Compound, System, Method, Remark, Result
"vacancy-compensated In-doped HfO2 (monoclinic, P21/c) with 6.25% In on cation sites and 1.56% vacancies on O sites", "Hf30In2O63 SQS supercell, one configuration, matched to the polar phase's (001) plane at +2% biaxial strain, own lowest-energy orientation", r²SCAN+rVV10, not checked against measurements, "mean static dielectric constant at fixed strain 17.0; εr,⊥ (static, clamped), long axis and twofold axis in the film's plane 19.2; ε∞ (mean) 4.52; lowest principal static dielectric constant at constant strain 14.3; middle principal static relative permittivity at fixed strain 17.4; maximum principal static dielectric constant, strain-clamped 19.2"
"Hf0.5Zr0.5O2, tetragonal, S.G. P42/nmc", "Hf16Zr16O64 SQS supercell, one configuration, matched to the polar phase's (101) plane at 0% biaxial strain, own lowest-energy orientation", LDA, the same calculation in r2SCAN+rVV10 missed its lab check, "mean static dielectric constant at fixed strain 45.7; static εzz at fixed strain, z along the film normal and the fourfold axis at about 45° to z 38.7; lowest principal static dielectric constant at constant strain 19.1; middle principal static relative permittivity at fixed strain 57.3; maximum principal static dielectric constant, strain-clamped 60.7"
monoclinic (P21/c) HfO2 with N on 3.12% of the anion sites and compensating vacancies on 1.56% of the O sites, "stress-free, Hf32O61N2 cell", HSE06, -, "mean static dielectric constant at fixed strain 17.0; lowest principal static dielectric constant at constant strain 14.7; middle principal static relative permittivity at fixed strain 17.6; maximum principal static dielectric constant, strain-clamped 18.6"
t-HfO2:La (P42/nmc) with 12.5% La on the cation sublattice and 3.12% charge-compensating V_O on the O sublattice, "Hf28La4O62 SQS supercell, one configuration, matched to the polar phase's (001) plane at -2% biaxial strain, own lowest-energy orientation", PBEsol, "the same calculation in r2SCAN+rVV10 missed its lab check; the tetragonal cell is distorted, and is tetragonal only on average", "mean static dielectric constant at fixed strain 30.2; static εzz at fixed strain (z along both the film normal and the fourfold axis) 24.0; lowest principal static dielectric constant at constant strain 22.8; middle principal static relative permittivity at fixed strain 27.0; maximum principal static dielectric constant, strain-clamped 40.8"
polar orthorhombic (Pca21) ZrO2 with Te on 12.5% of the cation sites, "stress-free, one quasi-random Zr28Te4O64 cell", LDA, -, "mean static dielectric constant at fixed strain 28.1; ε11^S (static, a = long axis) 27.9; εb at fixed strain (static) 30.2; polar-axis (c) static dielectric constant, strain-clamped 26.1"
polar orthorhombic (Pca21) Hf0.5Zr0.5O2 with Ta on 6.25% of the cation sites and N on 3.12% of the anion sites, "stress-free, one quasi-random Hf15Zr15Ta2O62N2 cell", HSE06, -, "mean static dielectric constant at fixed strain 23.4; ε11^S (static, a = long axis) 20.1; εb at fixed strain (static) 25.3; polar-axis (c) static dielectric constant, strain-clamped 24.8"
"Pca2_1 Hf0.5Zr0.5O2:(Y,Gd) with 6.25% Y and 6.25% Gd on the cation sublattice and 3.12% charge-compensating V_O on the O sublattice", "0 GPa, Hf14Zr14Y2Gd2O62 quasirandom supercell, single configuration", r²SCAN+rVV10, -, "mean static dielectric constant at fixed strain 24.0; ε11^S (static, a = long axis) 20.5; εb at fixed strain (static) 24.0; polar-axis (c) static dielectric constant, strain-clamped 27.6"
"ZrO2, tetragonal, S.G. P42/nmc", "epitaxially strained to the (101) plane of the polar phase at -3% biaxial strain, in its own lowest-energy orientation", LDA, the same calculation in r2SCAN+rVV10 missed its lab check, "mean static dielectric constant at fixed strain 32.0; static εzz at fixed strain, z along the film normal and the fourfold axis at about 45° to z 34.1; lowest principal static dielectric constant at constant strain 19.5; middle principal static relative permittivity at fixed strain 33.9; maximum principal static dielectric constant, strain-clamped 42.6"
monoclinic (P21/c) HfO2, "clamped to the polar phase's (101) plane at -3% biaxial strain, in its own lowest orientation", LDA, not checked against measurements; the monoclinic phase is strongly distorted, "mean static dielectric constant at fixed strain 21.9; static permittivity normal to the film (at fixed strain, with its long axis at about 45° to the film's normal, its twofold axis in the film's plane and the normal within its acute angle) 19.1; ε∞ (mean) 4.98; lowest principal static dielectric constant at constant strain 15.8; middle principal static relative permittivity at fixed strain 19.4; maximum principal static dielectric constant, strain-clamped 30.6"
"monoclinic ZrO2, space group P21/c, anion-doped with nitrogen (3.12% of anion sites) and containing 1.56% compensating oxygen vacancies", unstrained Zr32O61N2 supercell, PBEsol, -, "mean static dielectric constant at fixed strain 20.7; lowest principal static dielectric constant at constant strain 17.4; middle principal static relative permittivity at fixed strain 21.7; maximum principal static dielectric constant, strain-clamped 22.9"
anatase TiO2 co-doped with 2 Y substituting for Ti and 2 interstitial Li per 8 formula units, "most stable of the configurations tested, unstressed P-1 structure, axes as in ideal anatase with a ≤ b, single-domain constant-strain values at 0 K", LDA, the same calculation in r2SCAN+rVV10 missed its lab check; the anatase cell is partly reconstructed, average static permittivity ⟨εs⟩ 37.5; zero-frequency relative permittivity along a 54.0; static relative permittivity along the b axis 30.0; εc(0) 28.6
perovskite-type SrTiO3 in which calcium replaces 4 of the strontium atoms in 8 formula units, "one quasi-random cell, (110) film at +2% biaxial strain, space group P1, pseudocubic axes a ≤ b, single domain at 0 K and fixed strain", r²SCAN+rVV10 with PBEsol's Born charges and ε∞, "this method missed its lab check; the perovskite cell's tilts and polarity may come from its cation order; for one orientation of the dopants; the cell is polar, so this may be a frozen ferroelectric's response; omits the quantum motion that keeps real SrTiO3 non-polar", average static permittivity ⟨εs⟩ 111; static dielectric constant εs normal to the film plane 95.5; zero-frequency relative permittivity along a 150; static relative permittivity along the b axis 43.3; εc(0) 141
polar orthorhombic (Pca21) HfO2 with Sc on 6.25% of the cation sites and compensating vacancies on 1.56% of the O sites, "(111) film at -1% biaxial strain, one quasi-random Hf30Sc2O63 cell", r2SCAN, not checked against measurements, "mean static dielectric constant at fixed strain 20.7; κ along the surface normal of the film (static, fixed strain) 21.2; ε∞ (mean) 4.68; ε11^S (static, a = long axis) 18.5; εb at fixed strain (static) 22.0; polar-axis (c) static dielectric constant, strain-clamped 21.6"
rutile TiO2 with 2 Nd_Ti and 1 V_O per 12-f.u. cell, "lowest-energy ordering found, stress-free lattice, symmetry P1, ideal rutile axes chosen so that a ≤ b, single domain, mechanically clamped response at 0 K", r²SCAN+rVV10 with PBEsol's Born charges and ε∞, "this method missed its lab check; the rutile cell is partly reconstructed; the rutile cell can't hold a distortion that may lower it; the cell is polar, so this may be a frozen ferroelectric's response; undoped rutile TiO2 comes out much too soft", average static permittivity ⟨εs⟩ 45.6; zero-frequency relative permittivity along a 49.6; static relative permittivity along the b axis 53.6; εc(0) 33.6
tetragonal (P42/nmc) Hf0.5Zr0.5O2 with Te on 3.12% of the cation sites, "stress-free, one quasi-random Zr16Hf15TeO64 cell", r2SCAN, the same calculation in r2SCAN+rVV10 missed its lab check; functionals disagree widely, "mean static dielectric constant at fixed strain 86.6; lowest principal static dielectric constant at constant strain 18.3; middle principal static relative permittivity at fixed strain 106.7; maximum principal static dielectric constant, strain-clamped 134.7"
ZrO2 (polar orthorhombic Pca2₁) doped with Y on 6.25% of the cation sublattice and charge-balanced by vacancies on 1.56% of O sites, "(111) film, biaxial strain ε = 0%, one quasi-random cation arrangement in a Zr30Y2O63 cell", PBEsol, not checked against measurements, "mean static dielectric constant at fixed strain 26.6; κ along the surface normal of the film (static, fixed strain) 26.4; ε∞ (mean) 5.42; ε11^S (static, a = long axis) 22.4; εb at fixed strain (static) 28.4; polar-axis (c) static dielectric constant, strain-clamped 29.1"
t-ZrO2:Be (P42/nmc) with 3.12% Be on the cation sublattice and 1.56% charge-compensating V_O on the O sublattice, "Zr31BeO63 SQS supercell, one configuration, matched to the polar phase's (111) plane at +2% biaxial strain, own lowest-energy orientation", PBEsol, "the same calculation in r2SCAN+rVV10 missed its lab check; the tetragonal cell is distorted, and is tetragonal only on average", "mean static dielectric constant at fixed strain 34.1; static εzz at fixed strain, z along the film normal and the fourfold axis at about 55° to z 26.9; lowest principal static dielectric constant at constant strain 21.6; middle principal static relative permittivity at fixed strain 32.0; maximum principal static dielectric constant, strain-clamped 48.9"
perovskite-type SrTiO3 in which calcium replaces 1 of the strontium atoms in 8 formula units, "stress-free, space group P1, pseudocubic axes a ≤ b ≤ c, single domain at 0 K and fixed strain", PBEsol, "the same calculation in r2SCAN+rVV10 missed its lab check; a very soft mode makes the permittivity uncertain along one axis; functionals disagree on whether it's polar; the cell is polar, so this may be a frozen ferroelectric's response; omits the quantum motion that keeps real SrTiO3 non-polar", average static permittivity ⟨εs⟩ 420; zero-frequency relative permittivity along a 237; static relative permittivity along the b axis 225; εc(0) 800
tetragonal (P42/nmc) HfO2 with Sn on 3.12% of the cation sites and uncompensated vacancies on 3.12% of the O sites, "stress-free, one quasi-random Hf31SnO62 cell", LDA, "the same calculation in r2SCAN+rVV10 missed its lab check; the cell is held, and may deform if free; linear only in small fields; functionals disagree widely", "mean static dielectric constant at fixed strain 55.4; lowest principal static dielectric constant at constant strain 20.0; middle principal static relative permittivity at fixed strain 63.2; maximum principal static dielectric constant, strain-clamped 83.0"
anatase TiO2 with 1 Hf for Ti in 8 formula units, "(001) film at +2% biaxial strain, space group P2, the ideal anatase cell's axes a ≤ b, single domain at 0 K and fixed strain", LDA, "the same calculation in r2SCAN+rVV10 missed its lab check; the cell is polar, so this may be a frozen ferroelectric's response", average static permittivity ⟨εs⟩ 71.2; static dielectric constant εs normal to the film plane 29.3; zero-frequency relative permittivity along a 92.2; static relative permittivity along the b axis 92.2; εc(0) 29.3
8-formula-unit anatase TiO2 supercell with 1 Sn substituted for Ti, "stress-free, space group P-42m, the ideal anatase cell's axes a ≤ b, single domain at 0 K and fixed strain", r²SCAN+rVV10 with PBEsol's Born charges and ε∞, this method missed its lab check, average static permittivity ⟨εs⟩ 44.7; zero-frequency relative permittivity along a 55.1; static relative permittivity along the b axis 55.1; εc(0) 23.8
anatase-type TiO2, "pseudomorphic (112) layer, biaxial strain ε∥ = 0%, I41/amd, indexed on the ideal anatase cell with b ≥ a, one domain, constant-strain conditions at 0 K", r²SCAN+rVV10 with PBEsol's Born charges and ε∞, this method missed its lab check, average static permittivity ⟨εs⟩ 47.8; static dielectric constant εs normal to the film plane 50.4; zero-frequency relative permittivity along a 57.8; static relative permittivity along the b axis 57.8; εc(0) 27.7
perovskite compound CaHfO3, "single-domain (110) film, -2% biaxial epitaxial strain, Pnma, apc ≤ bpc, at 0 K and constant strain", PBEsol, not checked against measurements, average static permittivity ⟨εs⟩ 26.5; static dielectric constant εs normal to the film plane 25.5; zero-frequency relative permittivity along a 24.9; static relative permittivity along the b axis 24.9; εc(0) 29.7
Gd/Ta co-doped tetragonal Hf0.5Zr0.5O2 (P42/nmc) with 6.25% Gd and 6.25% Ta on the cation sites, "0 GPa, Hf14Zr14Gd2Ta2O64 quasirandom supercell, single configuration", PBEsol, the same calculation in r2SCAN+rVV10 missed its lab check; linear only in small fields, "mean static dielectric constant at fixed strain 57.7; lowest principal static dielectric constant at constant strain 21.9; middle principal static relative permittivity at fixed strain 67.6; maximum principal static dielectric constant, strain-clamped 83.6"
"Y- and Ta-codoped o-Hf0.5Zr0.5O2 (Pca2₁), Y at 6.25% and Ta at 6.25% of the cation sublattice", "0 GPa, Hf14Zr14Y2Ta2O64 quasirandom supercell, single configuration", LDA, -, "mean static dielectric constant at fixed strain 23.2; ε11^S (static, a = long axis) 20.5; εb at fixed strain (static) 25.7; polar-axis (c) static dielectric constant, strain-clamped 23.4"
monoclinic (P21/c) ZrO2 with La on 12.5% of the cation sites and Nb on 12.5% of the cation sites, "stress-free, one quasi-random Zr24La4Nb4O64 cell", LDA, -, "mean static dielectric constant at fixed strain 22.7; lowest principal static dielectric constant at constant strain 17.9; middle principal static relative permittivity at fixed strain 23.8; maximum principal static dielectric constant, strain-clamped 26.5"
t-phase HfO2 (P42/nmc) doped with 6.25% Sc (cation-site basis) and 3.12% F (anion-site basis), "0 GPa, Hf30Sc2O62F2 quasirandom supercell, single configuration", r²SCAN+rVV10, this method missed its lab check, "mean static dielectric constant at fixed strain 68.0; lowest principal static dielectric constant at constant strain 17.7; middle principal static relative permittivity at fixed strain 68.8; maximum principal static dielectric constant, strain-clamped 117.4"
"rs-MgO (16-f.u. supercell, 1 Mg replaced with Sr)", "stress-free, space group Im-3m, pseudocubic axes a ≤ b ≤ c, single domain at 0 K and fixed strain", r²SCAN+rVV10 with PBEsol's Born charges and ε∞, "this method missed its lab check; r2SCAN+rVV10 misses the rise in permittivity seen in real (Be,Mg)O films", average static permittivity ⟨εs⟩ 12.2; zero-frequency relative permittivity along a 12.2; static relative permittivity along the b axis 12.2; εc(0) 12.2
perovskite CaTiO3 with 2 N for O and 1 O vacancy in 8 formula units, "lowest arrangement found, stress-free, space group P1, pseudocubic axes a ≤ b ≤ c, single domain at 0 K and fixed strain", PBEsol, "the same calculation in r2SCAN+rVV10 missed its lab check; the cell is polar, so this may be a frozen ferroelectric's response; r2SCAN+rVV10 overestimates undoped CaTiO3's permittivity", average static permittivity ⟨εs⟩ 139; zero-frequency relative permittivity along a 105; static relative permittivity along the b axis 133; εc(0) 179
rutile TiO2 with 1 Si for Ti in 16 formula units, "stress-free, space group Fmm2, the ideal rutile cell's axes a ≤ b, single domain at 0 K and fixed strain", PBEsol, "the same calculation in r2SCAN+rVV10 missed its lab check; a very soft mode makes the permittivity uncertain along one axis; functionals disagree on whether it's polar; the cell is polar, so this may be a frozen ferroelectric's response; undoped rutile TiO2 comes out much too soft", average static permittivity ⟨εs⟩ 297; zero-frequency relative permittivity along a 174; static relative permittivity along the b axis 174; εc(0) 540
t-ZrO2:Al (P42/nmc) with 6.25% Al on the cation sublattice and 1.56% charge-compensating V_O on the O sublattice, "0 GPa, Zr30Al2O63 quasirandom supercell, single configuration", r2SCAN, the same calculation in r2SCAN+rVV10 missed its lab check, "mean static dielectric constant at fixed strain 47.1; lowest principal static dielectric constant at constant strain 19.1; middle principal static relative permittivity at fixed strain 46.9; maximum principal static dielectric constant, strain-clamped 75.4"
"baddeleyite-type (P21/c) ZrO2 with La substituting 6.25% of the cations, dopant-compensating vacancies on 1.56% of the O sites and additional uncompensated vacancies on 3.12% of the O sites", "0 GPa, Zr30La2O61 quasirandom supercell, single configuration", r²SCAN+rVV10, not checked against measurements, "mean static dielectric constant at fixed strain 21.2; ε∞ (mean) 5.54; lowest principal static dielectric constant at constant strain 17.5; middle principal static relative permittivity at fixed strain 22.0; maximum principal static dielectric constant, strain-clamped 24.2"